Calculated properties

We ran HSE06 on r2SCAN geometries on Ge (Fd-3m) with B on 1.85% of the Ge sites (8.1×10²⁰ cm⁻³) (periodic array of neutral dopants, at the undoped r2SCAN lattice, no spin-orbit coupling, conduction band edge taken at L) (remark: this method missed its lab check; the band edge that is followed isn't the host's outermost in this method) and found that its calculated ΔEg (undoped host, same hole density, jellium background) is -0.022 eV.